bare molybdenum(110), inhibitor layer of acetone (bound by acetone → C3H5O* + ½ H2), A = 1.54 nm² per cell by r2SCAN+rVV10 (remark: this method missed its lab check on layers' densities and losses) -> reaction energy per added molecule (from 0 to 0.7 per nm²) -2.11 eV, reaction energy per added molecule (from 0.7 to 1.3 per nm²) -2.09 eV, reaction energy per added molecule (from 1.3 to 2 per nm²) -2.11 eV, reaction energy per added molecule (from 2 to 2.6 per nm²) -2.11 eV, reaction energy per added molecule (from 2.6 to 3.3 per nm²) -1.77 eV, reaction energy per added molecule (from 3.3 to 3.9 per nm²) -1.65 eV
(111) face of bare copper, ordered monolayer of the phosphonic acid C11H26NO3P (R-PO(OH)2 → RPO3H* + ½ H2, R = 11-aminoundecyl) by r2SCAN+rVV10 on rev-vdW-DF2 geometries (remark: not checked against measurements; a small difference, which magnifies errors) -> reaction energy per added molecule (on going from 3.64 to 4.55 per nm², negative if favourable) -2.4 eV, reaction energy per added molecule (on going from 4.55 to 5.21 per nm², negative if favourable) -2.8 eV